Calculated properties

gaseous TiF2(OH)2⁺, doublet, cation of: difluorodihydroxotitanium by ωB97X-D3(BJ) => O-Ti-O bond angle 99 °
gaseous TiCl2(OMe)2⁺, doublet, cation of: dichlorodimethoxotitanium by ωB97X-D3(BJ) => O-Ti-O bond angle 105 °